With PET-MAD-S 1.6 (machine-learned potential), we obtain for Ga2Ti4CN (P-3m1) (remark: without LO-TO splitting) a highest Γ-point phonon frequency of 631 1/cm.